Calculated properties

rev-vdW-DF2 run on decomposition of surface-bound NHNH to 2 surface-bound NH fragments on the Ir(100) facet finished: N-N distance in the transition state (breaking bond) = 2.04 Å, magnitude of the transition state's imaginary frequency (rigid slab) = 401 cm-1, net Bader charge on the adsorbate in the transition state = -0.79 e, zero-point correction to the forward barrier = -0.11 eV